Simulation summary

Formula, Space group, Theory, Result
HfIrSn, "P6̄2c, No. 190", "r2SCAN, with independent particles", extinction coefficient k of the film at 193 nm 2.36; 193 nm refractive index (RI) of the film 1.76; thickness for OD 3 at 193 nm 45 nm
SrPbLuTaO₆, "P2₁, No. 4", "r2SCAN with the gap of HSE06, with independent particles", extinction coefficient k of the film at 193 nm 1.33; 193 nm refractive index (RI) of the film 2.67